Simulation summary

Task: estimate the RPBE//r2SCAN+rVV10 result for the reaction Al(CH3)* + F* + Al(CH3)3(g) → Al(CH3)2* + AlF(CH3)2(g) at a top Al atom (originally bonded to 5 F) on (01-12) surface of α-AlF3 at its pentacoordinate site (surface unit cell of 1.92 nm²) (remark: not checked against measurements; a state may be metastable).
Answer: ligand-uptake reaction energy 0.87 eV

Q: What does r2SCAN+rVV10 give for the reaction AlCl2* + F* + HCl(g) → AlCl3* + HF(g) at a top Al atom (originally bonded to 3 O and 3 F) on fluorinated α-Al2O3(0001) with 15.3 F/nm² (surface unit cell of 1.37 nm²) (remark: not checked against measurements; a state may be metastable)?
A: The ligand-uptake reaction energy is 1.44 eV.

Task: estimate the RPBE//r2SCAN+rVV10 result for the reaction Hf* + F* + Si(CH3)3(OCH3)(g) → Hf(OCH3)* + SiF(CH3)3(g) at a top Hf atom (originally bonded to 5 F and 1 O) on amorphous HfO2 with 6.7 F per nm² (1.19 nm² cell) (remark: not checked against measurements; one patch of a glass that a learned potential made; the surface is metastable, as it has a lower form).
Answer: ligand-uptake reaction energy -0.31 eV